DD-r²SCAN predicts that the N(O)–Zn(Ga) pair in GaInO4Zn (P2/m) (with an ordered cation distribution, O site with local environment 2 Ga + 2 Zn, mean neighbour distance 1.99 Å, net spin moment 2 μB when the charge is +2 and 1 μB when it is +1, in a metastable geometry when it is +1) (remark: one charge is never the lowest (negative U); such barriers missed their lab check, and real ones can be far lower) has a classical capture barrier from the configuration-coordinate curves (electron capture at charge +2) of 0.00 eV, a Marcus capture barrier (electron capture at charge +2) of 0.00 eV, a classical capture barrier from the configuration-coordinate curves (hole capture at charge +1) of 0.29 eV and a Marcus capture barrier (hole capture at charge +1) of 0.17 eV.

PBEsol ΔSCF on HSE06 geometries gives an In atom (bonded to 6 O at 2.03 to 2.36 Å; bonded to the added O; 0.9 Å into the amorphous In3GaZn2O8 from the interface) at interstitial O (charge -2; 0.7 Å into the amorphous HfO2 from the interface) in a stack of amorphous HfO2 on amorphous In3GaZn2O8 (remark: atoms' shifts narrowly missed their lab check; one small model of the interface; includes a wider rearrangement of the stack) a core-level In 3d binding-energy shift (relative to the mean line inside the amorphous In3GaZn2O8 without the defect) of -0.75 eV, an initial-state part of the In 3d shift (relative to the mean line inside the amorphous In3GaZn2O8 without the defect) of -0.78 eV and a final-state (screening) part of the In 3d shift (relative to the mean line inside the amorphous In3GaZn2O8 without the defect) of 0.03 eV.

harmonic transition-state theory on rev-vdW-DF2 gives the dissociation of SiCl2* into SiCl* and Cl* on the Si-terminated HfSi(210) surface (lattice parameters b < c < a) (remark: this method missed its lab check on barriers) a log10 of the forward rate constant in s⁻¹ (200 °C) of 11.8, a log10 of the forward rate constant in s⁻¹ (300 °C) of 12.0, a log10 of the forward rate constant in s⁻¹ (400 °C) of 12.1, a log10 of the backward rate constant in s⁻¹ (300 °C, per site at unit coverages) of 9.3 and a log10 of the reaction probability per collision from the gas (300 °C) of 0.0.

r²SCAN+rVV10 gives a substrate-free alpha-Al2O3 film (R-3c corundum) with (01-12) orientation and 8 layers of cations (indexed with a 4.8 × 4.8 × 13.0 Å unit cell, 2×2 lateral cell, unpassivated faces, 2 Mg at Al sites plus 1 vacant O site per 97 Å² cell, dopants in the outermost cation layer) (remark: not checked against measurements) a mean change on doping in the bond vectors of cation layer 7 (counted from the face near the dopants) of 0.00 Å and a mean change on doping in the bond vectors of cation layer 8 (counted from the face near the dopants) of 0.00 Å.

r²SCAN on HSE06 geometries gives Os(Al) in AlN (spin-3/2 defect with charge -2 in a roughly C_3v configuration) a net spin on all the Al atoms of 0.36 electrons, a net spin on all the N atoms of 0.71 electrons and a net spin on all the Os atoms of 1.92 electrons.

HSE06 on r²SCAN geometries gives an O atom (bonded to 1 In, 2 Ga and 1 Zn; 3.00 Å from the defect) at interstitial H (charge -1; as a hydroxyl; nearest metals Zn at 2.2 Å, In at 2.4 Å, In at 2.6 Å, In at 2.8 Å and Ga at 3.3 Å) in amorphous multicomponent oxide with In, Ga and Zn cations in a mole ratio of 2:3:1 (remark: such values missed their lab check; a learned potential made the glass; metals trap two of the electrons, and in HSE06 such forms are almost never as stable as charge +1) a quadrupole coupling C_Q of ¹⁷O of 6.77 MHz.

PBEsol on HSE06 geometries predicts that the Ca(Hf)–Vac(O) pair in baddeleyite-type HfO2 (charge +1, spin 1/2, on the O site with 3 Hf at a mean 2.08 Å, about C1 symmetry, nucleus: Hf with 7 O at 2.02 to 2.24 Å, 2.12 Å from the atom with the most spin) (remark: this charge is never the stable one) has a net spin on the atom (in its Voronoi cell) of -0.010 electrons.

r²SCAN on r²SCAN+rVV10 geometries predicts that intact adsorbed AlMeCl2 on Si(100)-(2×1), with one OH and one H on each dimer, and every OH on the same side of the row (coverage 0.85 per nm²) (remark: the surface is metastable, as it has a lower form) has a shift of the vacuum level by the adsorbate (relative to the adsorbate-free surface) of 0.51 eV.

r2SCAN gives vacancy-assisted Au migration in NTa (P-62m) (on the Ta sublattice, in a pair with one Ta vacancy) (remark: not checked against measurements; may not be converged with the cell's size) a solute-vacancy binding energy (positive if they attract) of 0.32 eV.

LAK on r²SCAN geometries gives 3C-SiC:Ti (F-43m, [Ti] = 3.0×10²¹ cm⁻³, 6.25% of C sites) (neutral dopant in a 3m configuration, repeated periodically, cell clamped at the dopant-free r2SCAN lattice, SO coupling ignored) (remark: not checked against measurements; the valence band edge is ill-defined) a calculated mean energy of the second-lowest impurity band in the gap (above the valence band edge) of 1.83 eV, a calculated bottom of the second-lowest impurity band in the gap (above the valence band edge) of 1.22 eV, a calculated top of the second-lowest impurity band in the gap (above the valence band edge) of 2.11 eV, a filling of the second-lowest impurity band in the gap of 100 %, a share on Ti of the second-lowest impurity band in the gap of 46 % and a share on Ti's neighbors of the second-lowest impurity band in the gap of 24 %.

RPBE//rev-vdW-DF2 gives atomic Cl adsorbed on Ru/Si-terminated CsCl-type RuSi(110) precovered with 8.2 Cl per nm² (0.97 nm² cell) (remark: the same calculation in rev-vdW-DF2 missed its lab check on clean surfaces; the surface itself rearranges; the layer rearranges into a higher form than its reference, and a lower one may exist; the layer has a lower arrangement that the search missed; the search may have missed a lower arrangement of the layer) an adsorption energy (negative if bound) of -1.48 eV and a change in adsorption energy from the clean surface (positive if weaker) of 1.04 eV.

DLPNO-CCSD(T)/CBS//B3LYP-D4 plus ωB97M-V/SMD solvation predicts that the aqueous cleavage of the Ge-Si bond of GeH2(SiH3)-SiH3 (a cluster model of SiGe) by water (1 further explicit water, in pure water, direct path with no adduct) (remark: this method missed its lab check) has a Gibbs energy of the reactant complex relative to the separated reactants (25 °C) of 19.6 kJ/mol, a Gibbs energy of the transition state relative to the separated reactants (Ge-O forms, Ge-Si breaks and H transfer, 25 °C) of 224.3 kJ/mol and a Gibbs energy of the product complex relative to the separated reactants (25 °C) of 35.5 kJ/mol.

rev-vdW-DF2 gives Ru(PhEt)(chd) adsorbed on Ru(10-15) precovered with 5.9 O per nm² (1.69 nm² cell, PhEt: ethylbenzene, chd: 1,3-cyclohexadiene) (remark: a bond is so stretched that an adsorbate may be little more than its pieces; the layer rearranges into a higher form than its reference, and a lower one may exist; the search may have missed a lower arrangement of the layer) a net Bader charge on the adsorbate of -0.31 e, a work function change on adsorption of -1.39 eV and a highest harmonic wavenumber of the adsorbate of 3097 cm-1.

HSE06 ΔSCF predicts that an N atom (bonded to 1 N at 1.45 Å and 2 Si at 1.69 to 1.73 Å; 2.6 Å from the defect's centre; 5.2 Å into the amorphous Si3N4 from the interface) at interstitial O (charge 0; 2.9 Å into the amorphous Si3N4 from the interface) in a stack of SiO2/Si3N4 stack (remark: atoms' shifts narrowly missed their lab check; one small model of the interface; atoms move off their sites) has a core-level N 1s binding-energy shift (relative to the same atom without the defect) of 1.28 eV.

r²SCAN+rVV10//rev-vdW-DF2 predicts that AlH on aluminum-terminated D0₂₃-structured ZrAl3(110) (remark: the same calculation in rev-vdW-DF2 missed its lab check) has a formation energy (against Al(s) and H2(g)) of -0.09 eV.

rev-vdW-DF2 gives CH3CH(CH3)OH* dissociation into CH3CH(CH2)OH* + H* on the Mo(110) surface at an acac coverage of 2.3 nm⁻² (1.75 nm² cell, acac: acetylacetonate) (remark: this method missed its lab check on clean surfaces' barriers; the layer has a lower arrangement that the search missed) an activation barrier from the adsorbed reactant of 0.85 eV.